Calculated properties

A neutral Ge vacancy (site 1 of 2) in Ge2Si5C5Sn2 (R3m) (42-atom cell) was studied in hybrid DFT (HSE06), where its density of states N(E) averaged over approximately EF ± 0.4 eV equals 0.095 states/eV per atom.

Within optB88-vdW, a Cd dopant on a Mg site (Cd_Mg) in MgLaY (I4mm) (1 in 9) is found to have a density of states N(E) averaged over approximately EF ± 0.4 eV of 1.209 states/eV per atom.

CuCr5Se8 (I-4m2) was studied in DFT (r2SCAN), where its density of states N(E) averaged over approximately EF ± 0.4 eV equals 0.274 states/eV per atom, its DOS spin polarization near EF equals 89.38 % and its maximum site-projected spin moment equals 3.412 Bohr magnetons.

Within hybrid DFT (HSE06), a Mg dopant on a W site (Mg_W) in W2C (P-31m) (1 in 18) is found to have a density of states N(E) averaged over approximately EF ± 0.4 eV of 0.372 states/eV per atom.

Within r2SCAN+rVV10, Mn2FePtNi6Pd2 (P1) is found to have a density of states N(E) averaged over approximately EF ± 0.4 eV of 0.531 states/eV per atom, a DOS spin polarization near EF of -41.95 % and a maximum site-projected spin moment of 3.844 Bohr magnetons.

Within optB88-vdW, a neutral native Ag interstitial (Ag_i) in SrAgCuGe2 (I-4m2) (25-atom cell) is found to have a density of states N(E) averaged over approximately EF ± 0.4 eV of 0.308 states/eV per atom.

Pt4Ni3Al2 (C2/m) was studied in HISS, where its density of states N(E) averaged over approximately EF ± 0.4 eV equals 0.492 states/eV per atom.

A Sn dopant on a Mg site (Sn_Mg) in MgYCu (C2/m) (1 in 12) was studied in MGGAC, where its density of states N(E) averaged over approximately EF ± 0.4 eV equals 0.653 states/eV per atom.

A Li dopant on a Cu site (Li_Cu) (6-fold site) in Ni3Cu3S8 (R-3m) (1 in 6) was studied in WC, where its density of states N(E) averaged over approximately EF ± 0.4 eV equals 0.642 states/eV per atom.

Within r2SCAN+SOC, a Hf dopant on a Sc site (Hf_Sc) in Sc2TiB6 (P-31m) (1 in 12) is found to have a density of states N(E) averaged over approximately EF ± 0.4 eV of 0.246 states/eV per atom.

Ti2AsPSe8 (C2/m) was studied in rev-vdW-DF2, where its density of states N(E) averaged over approximately EF ± 0.4 eV equals 0.426 states/eV per atom and its E_mix (ref. TiAsSe4 and TiPSe4, both P2/m) equals 2.259 meV atom⁻¹.

Within SOGGA11, Sc2PdAu (P4/mmm) is found to have a density of states N(E) averaged over approximately EF ± 0.4 eV of 0.711 states/eV per atom.

Within DFT (LDA), Rh3Cu3Ni2 (Amm2) is found to have a density of states N(E) averaged over approximately EF ± 0.4 eV of 1.491 states/eV per atom and a maximum site-projected spin moment of 0.001 Bohr magnetons.

Mn substituting for Pt in A15 Nb3Pt (Pm-3n) (1 in 8) was studied in DFT-PBEsol, where its density of states N(E) averaged over approximately EF ± 0.4 eV equals 1.001 states/eV per atom.

The neutral Si vacancy (V_Si) (next to 5 Hf, 1 Mo and 3 Ta) in Hf2TaMoSi2 (Pmn2_1) (24-atom cell) was studied in SCAN+rVV10, where its density of states N(E) averaged over approximately EF ± 0.4 eV equals 0.447 states/eV per atom.

A Sc dopant on a W site (Sc_W) in WP2 (C2/m) (16.7% Sc) was studied in DFT-PBEsol (remark: doubtful: the average over energy may be far from the value at the Fermi level itself, and can even change the other way), where its density of states N(E) averaged over approximately EF ± 0.4 eV equals 0.312 states/eV per atom.